Relaxed structures from a DFT study of these cases:
- tetrakis(dimethylamido)hafnium adsorbed on a full inhibitor layer of aniline (bound by aniline → C6H6N* + ½ H2; 3.5 per nm²) on W(110), with half a layer of O in threefold hollows (2×1)
- the reaction Hf(NMe2)4 → C8H23HfN4* + H* (by C-H scission, on the surface's metal atoms; Hf(NMe2)4 = tetrakis(dimethylamido)hafnium) at a full inhibitor layer of aniline (bound by aniline → C6H6N* + ½ H2; 3.5 per nm²) on W(110), with half a layer of O in threefold hollows (2×1)
- the reaction Hf(NMe2)4 → Hf(NMe2)3* + NMe2* (Hf(NMe2)4 = tetrakis(dimethylamido)hafnium) at a full inhibitor layer of aniline (bound by aniline → C6H6N* + ½ H2; 3.5 per nm²) on W(110), with half a layer of O in threefold hollows (2×1)
- tetrakis(dimethylamido)hafnium adsorbed on a full inhibitor layer of aniline (bound by aniline → C6H6N* + ½ H2; 3.5 per nm²), less one molecule per cell, on W(110), with half a layer of O in threefold hollows (2×1)
- the reaction Hf(NMe2)4 → C8H23HfN4* + H* (by C-H scission, on the surface's metal atoms; Hf(NMe2)4 = tetrakis(dimethylamido)hafnium) at a full inhibitor layer of aniline (bound by aniline → C6H6N* + ½ H2; 3.5 per nm²), less one molecule per cell, on W(110), with half a layer of O in threefold hollows (2×1)
- the reaction Hf(NMe2)4 → Hf(NMe2)3* + NMe2* (Hf(NMe2)4 = tetrakis(dimethylamido)hafnium) at a full inhibitor layer of aniline (bound by aniline → C6H6N* + ½ H2; 3.5 per nm²), less one molecule per cell, on W(110), with half a layer of O in threefold hollows (2×1)
- the reaction [C6H6N]* + Hf(NMe2)4 → NMe2* + [C6H6N]Hf(NMe2)3 (Hf(NMe2)4 = tetrakis(dimethylamido)hafnium) at a full inhibitor layer of aniline (bound by aniline → C6H6N* + ½ H2; 3.5 per nm²), less one molecule per cell, on W(110), with half a layer of O in threefold hollows (2×1)

They can include metastable forms and reference structures, such as a clean host or a free molecule. Learned potentials proposed many of the starting structures, and made any amorphous part.

A slab (C38H54HfN9O12W96), relaxed in r2SCAN+rVV10 with the first 48 atoms held:
210
Lattice="13.7798 0 0 -3.9889 12.308 0 0 0 30" pbc="T T F"
W 4.714 0.513 6
W 11.604 0.513 6
W 0.363 1.538 6
W 7.253 1.538 6
W 2.901 2.564 6
W 9.791 2.564 6
W 5.439 3.59 6
W 12.329 3.59 6
W 1.088 4.615 6
W 7.978 4.615 6
W 3.626 5.641 6
W 10.516 5.641 6
W -0.725 6.667 6
W 6.165 6.667 6
W 1.813 7.692 6
W 8.703 7.692 6
W -2.538 8.718 6
W 4.351 8.718 6
W 0 9.744 6
W 6.89 9.744 6
W 2.538 10.77 6
W 9.428 10.77 6
W -1.813 11.795 6
W 5.077 11.795 6
W 0 0 8.235
W 6.89 0 8.235
W 2.538 1.026 8.235
W 9.428 1.026 8.235
W 5.077 2.051 8.235
W 11.967 2.051 8.235
W 0.725 3.077 8.235
W 7.615 3.077 8.235
W 3.264 4.103 8.235
W 10.154 4.103 8.235
W -1.088 5.128 8.235
W 5.802 5.128 8.235
W 1.45 6.154 8.235
W 8.34 6.154 8.235
W 3.989 7.18 8.235
W 10.879 7.18 8.235
W -0.363 8.205 8.235
W 6.527 8.205 8.235
W 2.176 9.231 8.235
W 9.066 9.231 8.235
W -2.176 10.257 8.235
W 4.714 10.257 8.235
W 0.363 11.282 8.235
W 7.253 11.282 8.235
W 4.713 0.517 10.468
W 11.604 0.514 10.466
W 0.354 1.528 10.493
W 7.245 1.532 10.486
W 2.878 2.566 10.453
W 9.769 2.568 10.455
W 5.429 3.598 10.487
W 12.318 3.596 10.488
W 1.089 4.615 10.466
W 7.982 4.621 10.472
W 3.619 5.635 10.485
W 10.513 5.64 10.501
W -0.749 6.671 10.458
W 6.143 6.668 10.459
W 1.798 7.7 10.489
W 8.697 7.698 10.494
W -2.538 8.719 10.475
W 4.35 8.719 10.47
W -0.009 9.739 10.487
W 6.881 9.729 10.487
W 2.512 10.77 10.454
W 9.405 10.767 10.457
W -1.824 11.801 10.485
W 5.065 11.799 10.481
W 4.959 2.172 12.61
W 11.847 2.17 12.607
W 1.338 6.267 12.605
W 8.227 6.276 12.616
W -2.298 10.367 12.615
W 4.583 10.372 12.599
W 6.798 0.024 12.739
W 13.686 0.019 12.744
W 2.559 1.01 12.679
W 9.446 1.014 12.668
W 7.667 3.067 12.742
W 3.183 4.124 12.742
W -1.064 5.104 12.673
W 5.829 5.124 12.683
W 4.026 7.167 12.747
W 2.189 9.221 12.689
W 9.086 9.211 12.687
W 7.282 11.25 12.73
W 0.778 3.063 12.755
W 10.07 4.122 12.764
W 10.95 7.17 12.796
W -0.451 8.245 12.752
W 6.44 8.218 12.766
W 0.401 11.264 12.752
O 0.973 1.317 13.892
O 7.863 1.321 13.881
O -0.889 3.404 13.878
O 6.001 3.412 13.862
O 4.242 5.436 13.895
O 11.14 5.413 13.931
O 2.351 7.503 13.874
O 9.269 7.508 13.894
O 0.613 9.541 13.925
O 7.505 9.534 13.906
O -1.26 11.626 13.873
O 5.623 11.611 13.853
N 8.348 12.173 14.421
N 1.937 3.864 14.477
N 8.799 3.852 14.498
N 5.137 8.025 14.491
N 1.524 12.164 14.462
H 11.688 0.633 14.633
N -1.609 7.898 14.585
H 4.877 0.614 14.724
H 4.533 8.816 14.724
H 8.17 4.599 14.795
H 1.369 4.654 14.786
H -2.858 9.602 14.872
H -0.318 6.257 14.982
H 11.21 3.019 15.38
H 7.349 6.761 15.406
C -2.222 8.907 15.438
H 3.991 11.525 15.363
H 4.432 3.588 15.462
C -0.969 6.977 15.492
C 9.077 3.051 15.643
C 2.338 3.144 15.65
C 5.289 7.281 15.69
C 1.863 11.482 15.665
C 8.623 11.556 15.682
H -3.075 12.065 15.683
C 10.375 2.649 15.965
C 3.677 3.072 16.038
H -1.736 6.346 15.992
C 6.471 6.62 16.027
H -1.46 9.501 15.964
H 6.586 10.954 15.953
C 3.184 11.17 15.99
H 0.329 2.584 16.121
H 7.01 2.935 16.181
H -0.288 7.542 16.183
H 10.86 8.439 16.163
C 9.896 11.605 16.238
H 3.275 7.704 16.292
H -0.179 11.398 16.296
C 1.364 2.541 16.447
C 7.569 10.987 16.406
C 8.017 2.644 16.46
C 0.842 11.13 16.55
C 4.193 7.191 16.559
H 9.354 5.904 16.712
H 10.894 5.111 17.027
C 10.599 1.827 17.068
C 4.033 2.379 17.191
C 6.52 5.823 17.168
C 3.469 10.465 17.155
H 11.609 1.506 17.3
H 7.424 5.277 17.403
H 4.501 10.227 17.392
H 5.078 2.327 17.477
H 1.345 4.883 17.539
C 10.009 5.545 17.514
C 10.105 11.118 17.523
C 8.249 1.836 17.562
C 1.725 1.877 17.612
C 4.271 6.434 17.716
C 1.135 10.432 17.712
C 7.788 10.495 17.682
C 9.541 1.412 17.866
C 3.061 1.779 17.982
H 9.528 4.709 18.036
C 5.428 5.722 18.017
H 1.147 6.571 18.028
C 2.449 10.079 18.014
H -2.684 11.209 17.956
H -0.627 3.264 18.123
Hf -1.501 7.017 18.128
H 0.957 1.412 18.22
H 7.413 1.498 18.165
H 6.966 10.058 18.239
C 0.919 5.53 18.313
C 9.057 10.571 18.253
H 3.419 6.381 18.383
N 10.371 6.616 18.442
H 0.332 10.148 18.382
N -0.517 5.34 18.458
H 8.479 7.528 18.587
H 9.718 0.754 18.709
H 3.344 1.24 18.88
C -0.898 4.007 18.877
H 5.477 5.1 18.902
H 2.677 9.52 18.915
H 11.806 3.955 19.042
H -2.606 9.361 19.123
C 9.248 7.079 19.226
H 1.451 5.327 19.252
H 9.211 10.22 19.267
N -0.873 8.261 19.569
H -0.388 3.736 19.81
H 8.785 6.244 19.767
C -1.783 9.357 19.844
H -1.284 10.334 19.776
H 9.574 7.821 19.955
H 0.894 7.391 20.296
C 0.222 8.22 20.514
H 0.803 9.152 20.484
H -2.22 9.273 20.848
H -0.151 8.099 21.539

A slab (C38H54HfN9O12W96), relaxed in r2SCAN+rVV10 with the first 48 atoms held:
210
Lattice="13.7798 0 0 -3.9889 12.308 0 0 0 30" pbc="T T F"
W 4.714 0.513 6
W 11.604 0.513 6
W 0.363 1.538 6
W 7.253 1.538 6
W 2.901 2.564 6
W 9.791 2.564 6
W 5.439 3.59 6
W 12.329 3.59 6
W 1.088 4.615 6
W 7.978 4.615 6
W 3.626 5.641 6
W 10.516 5.641 6
W -0.725 6.667 6
W 6.165 6.667 6
W 1.813 7.692 6
W 8.703 7.692 6
W -2.538 8.718 6
W 4.351 8.718 6
W 0 9.744 6
W 6.89 9.744 6
W 2.538 10.77 6
W 9.428 10.77 6
W -1.813 11.795 6
W 5.077 11.795 6
W 0 0 8.235
W 6.89 0 8.235
W 2.538 1.026 8.235
W 9.428 1.026 8.235
W 5.077 2.051 8.235
W 11.967 2.051 8.235
W 0.725 3.077 8.235
W 7.615 3.077 8.235
W 3.264 4.103 8.235
W 10.154 4.103 8.235
W -1.088 5.128 8.235
W 5.802 5.128 8.235
W 1.45 6.154 8.235
W 8.34 6.154 8.235
W 3.989 7.18 8.235
W 10.879 7.18 8.235
W -0.363 8.205 8.235
W 6.527 8.205 8.235
W 2.176 9.231 8.235
W 9.066 9.231 8.235
W -2.176 10.257 8.235
W 4.714 10.257 8.235
W 0.363 11.282 8.235
W 7.253 11.282 8.235
W -0.75 6.669 10.449
W 4.713 0.513 10.475
W 11.6 0.514 10.468
W 0.353 1.524 10.493
W 7.244 1.53 10.489
W 2.88 2.562 10.456
W 9.767 2.567 10.452
W 5.429 3.596 10.487
W 12.316 3.594 10.48
W 1.089 4.612 10.461
W 7.977 4.625 10.473
W 3.618 5.632 10.488
W 10.507 5.64 10.501
W 6.142 6.67 10.463
W 1.799 7.7 10.488
W 8.693 7.701 10.499
W -2.54 8.719 10.474
W 4.35 8.718 10.472
W -0.009 9.744 10.49
W 6.881 9.732 10.49
W 2.513 10.769 10.457
W 9.404 10.77 10.457
W -1.82 11.801 10.487
W 5.063 11.8 10.486
W 4.955 2.174 12.613
W 11.835 2.178 12.608
W 1.335 6.266 12.602
W 8.217 6.292 12.638
W -2.301 10.378 12.612
W 4.583 10.378 12.611
W 6.806 0.026 12.742
W 13.688 0.029 12.746
W 2.566 1.01 12.69
W 9.437 1.028 12.681
W 0.768 3.057 12.742
W 7.652 3.06 12.738
W 3.175 4.118 12.742
W 10.065 4.133 12.738
W -1.069 5.108 12.653
W 5.817 5.126 12.68
W -0.456 8.23 12.738
W 2.183 9.213 12.679
W 9.088 9.229 12.691
W 7.28 11.26 12.735
W 4.027 7.176 12.762
W 10.942 7.179 12.788
W 6.442 8.227 12.763
W 0.423 11.264 12.791
O 0.976 1.328 13.897
O 7.861 1.35 13.904
O -0.896 3.413 13.866
O 5.994 3.41 13.871
O 4.241 5.424 13.89
O 11.134 5.411 13.898
O 2.342 7.495 13.883
O 9.269 7.53 13.895
O 0.587 9.508 13.928
O 7.507 9.558 13.911
O -1.257 11.62 13.88
O 5.61 11.621 13.858
N 8.739 4.066 14.438
N 8.339 12.238 14.419
N 1.892 3.908 14.463
N 5.14 8.023 14.47
N 1.567 12.11 14.516
H 11.648 0.68 14.593
H 8.034 4.801 14.576
N -1.605 7.851 14.576
H 1.278 4.688 14.704
H 5.056 0.644 14.805
H 4.616 8.856 14.751
H -2.75 9.624 14.886
H -0.574 6.032 14.985
H 11.071 2.985 15.31
H 2.306 9.557 15.283
C -2.095 8.918 15.421
H 4.321 3.385 15.522
C -0.944 6.938 15.473
C 2.33 11.688 15.642
H -3.043 11.978 15.607
C 2.182 3.228 15.686
C 9.063 3.622 15.742
C 5.505 7.373 15.703
C 8.613 11.664 15.699
H 7.465 8.241 15.779
H -1.268 9.536 15.834
H 3.604 6.418 15.913
H -0.007 7.407 15.879
C 2.695 10.358 15.894
H 0.105 2.94 16.12
C 3.492 3.021 16.119
C 10.305 3.069 16.07
H 6.535 11.287 16.093
H -2.751 8.526 16.226
C 9.912 11.588 16.192
H 6.54 1.405 16.317
H -1.639 6.568 16.268
C 6.744 7.617 16.293
C 4.565 6.592 16.381
C 6.769 0.366 16.53
C 1.117 2.805 16.488
H 7.155 4.247 16.514
C 7.544 11.223 16.487
C 8.117 3.804 16.76
C 3.498 10.041 16.984
H 3.771 9.005 17.15
H 1.941 5.799 17.204
H 0.483 10.212 17.227
C 3.726 2.403 17.346
C 10.579 2.685 17.378
H 0.226 5.463 17.475
C 10.138 11.054 17.456
C 7.551 0.038 17.626
H 11.544 2.244 17.607
C 4.866 6.052 17.625
C 7.02 7.105 17.555
C 1.359 2.194 17.709
H 4.747 2.259 17.683
C 7.781 10.692 17.745
H -2.629 11.008 17.833
H -0.498 11.575 17.775
C 1.133 5.871 17.94
Hf -0.837 8.004 17.92
C 3.935 11.027 17.859
H 7.967 7.339 18.021
C 2.666 1.991 18.145
C 8.408 3.444 18.066
H 4.138 5.424 18.127
H 10.138 7.861 18.099
C 0.051 10.689 18.122
C 6.092 6.319 18.225
C 9.081 10.6 18.236
H 7.897 0.828 18.281
H 0.524 1.855 18.314
H 9.887 6.109 18.251
H 6.946 10.335 18.337
C 9.639 2.874 18.384
N 0.928 7.24 18.399
C 10.328 6.988 18.739
H 2.974 7.643 18.721
H 4.556 10.772 18.709
H 0.907 11.024 18.722
H 7.663 3.604 18.838
H 1.377 5.201 18.774
N -0.799 9.758 18.855
N -2.027 6.809 18.974
H 2.856 1.516 19.101
H 6.321 5.915 19.205
C 2.01 7.722 19.233
H 9.267 10.19 19.224
H 9.86 2.578 19.404
H 11.639 4.756 19.441
H 1.845 8.766 19.5
H 9.787 7.168 19.679
C -1.759 5.695 19.861
H -1.938 11.211 19.882
H -0.687 5.596 20.031
C -1.337 10.312 20.075
H 2.077 7.129 20.156
H -1.968 9.576 20.575
H 11.532 5.847 20.833
H -0.53 10.6 20.763

A slab (C30H30N5O12W96), relaxed in r2SCAN+rVV10 with the first 48 atoms held:
173
Lattice="13.7798 0 0 -3.9889 12.308 0 0 0 27.5" pbc="T T F"
W 4.714 0.513 6
W 11.604 0.513 6
W 0.363 1.538 6
W 7.253 1.538 6
W 2.901 2.564 6
W 9.791 2.564 6
W 5.439 3.59 6
W 12.329 3.59 6
W 1.088 4.615 6
W 7.978 4.615 6
W 3.626 5.641 6
W 10.516 5.641 6
W -0.725 6.667 6
W 6.165 6.667 6
W 1.813 7.692 6
W 8.703 7.692 6
W -2.538 8.718 6
W 4.351 8.718 6
W 0 9.744 6
W 6.89 9.744 6
W 2.538 10.77 6
W 9.428 10.77 6
W -1.813 11.795 6
W 5.077 11.795 6
W 0 0 8.235
W 6.89 0 8.235
W 2.538 1.026 8.235
W 9.428 1.026 8.235
W 5.077 2.051 8.235
W 11.967 2.051 8.235
W 0.725 3.077 8.235
W 7.615 3.077 8.235
W 3.264 4.103 8.235
W 10.154 4.103 8.235
W -1.088 5.128 8.235
W 5.802 5.128 8.235
W 1.45 6.154 8.235
W 8.34 6.154 8.235
W 3.989 7.18 8.235
W 10.879 7.18 8.235
W -0.363 8.205 8.235
W 6.527 8.205 8.235
W 2.176 9.231 8.235
W 9.066 9.231 8.235
W -2.176 10.257 8.235
W 4.714 10.257 8.235
W 0.363 11.282 8.235
W 7.253 11.282 8.235
W -0.74 6.665 10.44
W -2.551 8.727 10.446
W 4.714 0.506 10.47
W 11.604 0.514 10.469
W 0.353 1.529 10.493
W 7.246 1.531 10.492
W 2.875 2.562 10.458
W 9.773 2.575 10.464
W 5.429 3.592 10.489
W 12.317 3.601 10.494
W 1.088 4.613 10.473
W 7.981 4.62 10.472
W 3.616 5.631 10.493
W 10.516 5.649 10.507
W 6.137 6.666 10.456
W 1.815 7.691 10.487
W 8.682 7.705 10.487
W 4.35 8.718 10.472
W -0.012 9.735 10.477
W 6.881 9.736 10.493
W 2.515 10.765 10.46
W 9.406 10.772 10.464
W -1.828 11.798 10.493
W 5.063 11.803 10.492
W 4.958 2.16 12.611
W 11.854 2.166 12.61
W 1.338 6.265 12.622
W 8.208 6.258 12.61
W -0.467 8.263 12.632
W -2.283 10.321 12.642
W 4.596 10.366 12.618
W 2.558 1.002 12.684
W 9.455 1.019 12.686
W -1.056 5.141 12.699
W 5.823 5.111 12.684
W 10.927 7.163 12.697
W 2.204 9.212 12.695
W 9.094 9.212 12.69
W 7.299 11.269 12.75
W 6.799 0.01 12.76
W 13.686 0.009 12.755
W 0.765 3.066 12.753
W 7.676 3.074 12.756
W 3.174 4.11 12.753
W 10.074 4.124 12.794
W 4.034 7.166 12.756
W 6.438 8.219 12.759
W 0.409 11.267 12.757
O 9.294 7.499 13.841
O 0.969 1.319 13.883
O 7.856 1.323 13.885
O -0.904 3.427 13.874
O 6 3.405 13.86
O 4.234 5.421 13.888
O 11.123 5.514 13.903
O 2.345 7.51 13.868
O 0.55 9.483 13.858
O 7.499 9.525 13.889
O -1.267 11.609 13.866
O 5.63 11.621 13.864
N 1.917 3.853 14.485
N 8.806 3.865 14.512
N 5.172 7.974 14.487
N 1.54 12.058 14.488
N 8.425 12.079 14.482
H 4.943 0.517 14.825
H 11.816 0.538 14.795
H 1.343 4.63 14.814
H 8.221 4.635 14.841
H 4.578 8.736 14.82
H 11.247 3.135 15.407
H 4.389 3.246 15.386
H 7.658 7.411 15.388
H -2.908 11.391 15.4
H 4.018 11.504 15.397
C 2.262 3.054 15.627
C 5.532 7.189 15.632
C 1.895 11.267 15.632
C 8.739 11.297 15.642
C 9.113 3.056 15.653
C 3.591 2.766 15.937
C 6.866 6.924 15.941
C 10.425 2.701 15.964
C 3.228 11.014 15.952
C 10.053 10.971 15.968
H 0.212 2.757 16.172
H 7.052 2.879 16.205
H 3.487 6.876 16.19
H -0.151 10.937 16.172
H 6.675 11.095 16.18
C 1.243 2.533 16.426
C 4.521 6.662 16.439
C 0.883 10.734 16.431
C 7.694 10.839 16.45
C 8.068 2.595 16.457
C 10.681 1.843 17.033
C 3.89 1.914 16.999
C 7.181 6.087 17.011
C 3.542 10.187 17.029
C 10.314 10.152 17.065
H 4.927 1.692 17.23
H 8.222 5.889 17.242
H 11.704 1.569 17.266
H -2.439 9.898 17.304
H 4.584 9.994 17.267
C 1.548 1.692 17.486
C 8.331 1.747 17.522
C 4.842 5.836 17.506
C 1.204 9.92 17.508
C 7.963 10.034 17.545
C 2.872 1.362 17.765
C 9.636 1.351 17.804
C 6.172 5.529 17.785
C 2.533 9.627 17.801
C 9.274 9.674 17.849
H 0.748 1.268 18.081
H 7.51 1.37 18.122
H 4.048 5.407 18.106
H 0.409 9.493 18.11
H 7.144 9.66 18.15
H 3.107 0.688 18.581
H 9.837 0.672 18.624
H 6.419 4.867 18.607
H 2.779 8.975 18.63
H 9.478 9.028 18.695

A slab (C38H54HfN9O12W96), relaxed in r2SCAN+rVV10 with the first 48 atoms held:
210
Lattice="13.7798 0 0 -3.9889 12.308 0 0 0 30" pbc="T T F"
W 4.714 0.513 6
W 11.604 0.513 6
W 0.363 1.538 6
W 7.253 1.538 6
W 2.901 2.564 6
W 9.791 2.564 6
W 5.439 3.59 6
W 12.329 3.59 6
W 1.088 4.615 6
W 7.978 4.615 6
W 3.626 5.641 6
W 10.516 5.641 6
W -0.725 6.667 6
W 6.165 6.667 6
W 1.813 7.692 6
W 8.703 7.692 6
W -2.538 8.718 6
W 4.351 8.718 6
W 0 9.744 6
W 6.89 9.744 6
W 2.538 10.77 6
W 9.428 10.77 6
W -1.813 11.795 6
W 5.077 11.795 6
W 0 0 8.235
W 6.89 0 8.235
W 2.538 1.026 8.235
W 9.428 1.026 8.235
W 5.077 2.051 8.235
W 11.967 2.051 8.235
W 0.725 3.077 8.235
W 7.615 3.077 8.235
W 3.264 4.103 8.235
W 10.154 4.103 8.235
W -1.088 5.128 8.235
W 5.802 5.128 8.235
W 1.45 6.154 8.235
W 8.34 6.154 8.235
W 3.989 7.18 8.235
W 10.879 7.18 8.235
W -0.363 8.205 8.235
W 6.527 8.205 8.235
W 2.176 9.231 8.235
W 9.066 9.231 8.235
W -2.176 10.257 8.235
W 4.714 10.257 8.235
W 0.363 11.282 8.235
W 7.253 11.282 8.235
W -0.735 6.665 10.444
W -2.55 8.731 10.45
W 4.71 0.509 10.473
W 11.601 0.517 10.476
W 0.351 1.529 10.493
W 7.243 1.53 10.497
W 2.874 2.563 10.456
W 9.771 2.575 10.465
W 5.426 3.593 10.489
W 12.316 3.602 10.498
W 1.087 4.617 10.477
W 7.979 4.619 10.473
W 3.615 5.632 10.497
W 10.517 5.647 10.503
W 6.135 6.667 10.453
W 1.81 7.693 10.494
W 8.677 7.705 10.476
W 4.35 8.718 10.47
W -0.008 9.733 10.48
W 6.878 9.738 10.488
W 2.516 10.766 10.456
W 9.404 10.775 10.465
W -1.828 11.8 10.496
W 5.065 11.804 10.49
W 4.942 2.175 12.618
W 11.842 2.18 12.617
W 1.328 6.283 12.638
W 8.201 6.269 12.598
W 4.589 10.374 12.615
W 6.797 0.012 12.745
W 2.541 0.999 12.682
W 9.449 1.019 12.692
W 3.18 4.115 12.749
W -1.063 5.141 12.706
W 5.82 5.115 12.68
W 10.9 7.143 12.674
W 6.432 8.232 12.747
W -0.46 8.26 12.657
W 2.196 9.224 12.699
W 9.066 9.216 12.669
W -2.317 10.353 12.654
W 13.683 0.02 12.762
W 0.759 3.059 12.752
W 7.667 3.069 12.756
W 10.064 4.131 12.791
W 4.032 7.17 12.758
W 0.392 11.256 12.753
W 7.284 11.267 12.758
O 9.296 7.499 13.84
H -1.898 8.692 13.764
O 0.971 1.331 13.908
O 7.85 1.315 13.888
O -0.906 3.42 13.887
O 5.997 3.411 13.87
O 4.237 5.429 13.896
O 11.134 5.501 13.93
O 2.357 7.507 13.891
O 0.599 9.51 13.907
O 7.507 9.527 13.905
O -1.257 11.613 13.901
O 5.609 11.609 13.88
N 1.486 12.21 14.45
N 1.887 3.921 14.456
N 8.796 3.871 14.523
N 5.186 7.996 14.491
N 8.396 12.12 14.473
H 4.821 0.675 14.613
H 11.76 0.582 14.731
H 1.267 4.698 14.705
H 8.191 4.635 14.824
H 4.555 8.736 14.799
H 7.702 7.469 15.313
H 3.736 10.976 15.339
H 11.166 2.913 15.392
H 4.341 3.677 15.549
C 5.588 7.258 15.644
H -1.378 9.744 15.594
C 9.039 3.052 15.662
C 2.234 3.269 15.684
C 8.758 11.489 15.712
C 1.744 11.676 15.733
H -2.981 12.153 15.665
H 10.322 8.818 15.761
C 6.934 7.012 15.921
H 10.57 7.056 15.867
C 10.311 2.559 15.959
H 6.781 10.737 16.049
H 0.2 2.745 16.096
C 3.552 3.231 16.141
C 2.94 11.038 16.072
H 6.973 3.061 16.227
C -3.734 11.62 16.233
H 3.576 6.925 16.266
C -1.017 9.049 16.349
C 10.63 8.001 16.415
H 3.836 0.056 16.467
C 1.217 2.73 16.476
C 7.961 2.688 16.477
C 4.617 6.748 16.506
C 7.778 10.831 16.462
H 1.539 6.891 16.575
H 0.023 9.127 16.658
C 0.771 11.855 16.724
H 0.152 5.845 16.871
N -1.776 8.168 16.885
C 10.482 1.66 17.012
C 7.291 6.215 17.004
H 11.47 1.264 17.223
H 8.339 6.005 17.182
C 1.083 6.23 17.325
H 9.952 7.965 17.271
C 3.839 2.679 17.386
C 3.139 10.564 17.363
C 8.143 1.806 17.529
H 1.729 5.356 17.478
C -3.442 11.125 17.501
C 4.981 5.974 17.599
H 4.079 10.078 17.607
C 1.513 2.179 17.714
H 4.866 2.669 17.735
C 8.083 10.322 17.717
C 9.402 1.269 17.79
C 6.32 5.685 17.844
H 12.271 3.346 17.924
H -2.444 11.269 17.905
H 9.978 4.492 18.05
C 0.994 11.418 18.02
H 7.288 1.494 18.121
C 2.825 2.157 18.179
H 4.212 5.552 18.235
C 9.363 10.475 18.247
H 0.715 1.754 18.313
H 7.317 9.803 18.284
C 2.174 10.753 18.347
H 9.537 0.552 18.591
N 0.801 6.932 18.575
H 6.602 5.046 18.674
Hf -1.177 7.052 18.69
H 2.664 7.911 18.684
C -1.252 3.948 18.802
H -0.174 4.108 18.806
N 11.828 5.217 18.793
H 0.244 11.612 18.78
C 10.384 5.066 18.891
H 9.891 6.047 18.901
H 3.054 1.731 19.15
H 9.595 10.085 19.234
C 1.984 7.318 19.306
H 2.351 10.414 19.361
H -0.423 9.535 19.508
H 12.265 3.361 19.693
H 2.535 6.435 19.654
H 10.101 4.549 19.819
H 1.708 7.912 20.179
H -1.859 10.257 20.248
N -1.806 8.133 20.262
C -1.144 9.425 20.329
H 10.566 6.945 21.253
C 11.034 7.927 21.339
H 10.24 8.687 21.33
H -0.585 9.549 21.267
H -2.252 7.983 22.318
